DFT results

Within DFT-LDA, monoclinic Ni1 Sb1 Te4 (No. 10) ((010) in-plane biaxial strain of +1.6%) is found to have a volume of 26.5 Å^3/atom.
tetragonal Nb1 O6 Sr2 Ti1 (No. 123) was studied in MACE-MPA-0 (machine-learned potential), where its second-order elastic constant C<sub>44</sub> equals 76.75 GPa.
rock-salt EuO (+0.5% strain applied along the [111] axis) was studied in DFT (PBE), where its ⟨v<sub>F</sub>⟩ equals 1.358 10⁵ m/s, its maximum spin magnetic moment on a single atom equals 6.573 μB, its strain-induced change in total energy equals 0.096 meV/atom and its uniaxial normal stress (compression negative) equals 0.706 GPa. Experimentally, unstrained EuO (rock salt, Fm-3m) has an ordered moment of 6.9 μB (for Eu).
Within GW (G0W0@PBE), rhombohedral Mg1 O3 Pb1 (No. 161) is found to have a calculated minimum direct energy gap of 1.600 eV.